We ran r2SCAN+rVV10 on CaLiAs in Pnma, no. 62 and found that its formation energy is -1.24 eV per atom. When the (011̄2) NbTaC surface in P3m1, no. 156 is calculated with r²SCAN, the surface energy is 2.93 J/m². When GeSeCl₂ in Pnna, no. 52 is calculated with HSE, the theoretical band gap is 3.47 eV. When BiAs in R3m, no. 160 is calculated with r2SCAN+rVV10, the magnetic moment is 0.00 μB per atom. When the neutral Bi vacancy in ZrBiO₄ in P1̄, no. 2 (Bi-rich) is calculated with r²SCAN, the formation energy is 6.81 eV. We ran r²SCAN on HfTh₃₁ in Pm3̄m, no. 221 and found that its theoretical band gap is 0.00 eV. When Ga₃K₂ in I4/mmm, no. 139 is calculated with r2SCAN+rVV10, the magnetic moment is 0.00 μB per atom. When the (110) surface of LiMgIrAl in F-43m is calculated with r²SCAN, the surface energy is 1.32 J/m². We ran r²SCAN on the (102) Zn₃MgSe₄ surface in I4̄2m, no. 121 (remark: on (102), next to Se and Zn) and found that its barrier to splitting adsorbed H2 in r2SCAN is 1.38 eV, its barrier to splitting gaseous H2 in r2SCAN is 1.258 eV, its energy of H2's fragments side by side in r2SCAN is 1.21 eV and its transition-state energy for splitting H2 in r2SCAN is 1.26 eV. When the (100) AlGa₇Ag₈O₁₆ surface in P1, no. 1 is calculated with r²SCAN, the surface energy is 1.02 J/m². When the (011) V₂MnO₅ surface in Cmcm, no. 63 is calculated with r2SCAN+rVV10, the semilocal ionisation energy is 6.01 eV and the semilocal electron affinity is 4.53 eV. When Hf15WO32 in Cm is calculated with r²SCAN (remark: the magnetic order is undecided), the largest atomic moment is 0.84 μB, the magnetisation is 0.05 T and the lead of parallel spins over the best other order is 0.0 meV per magnetic atom.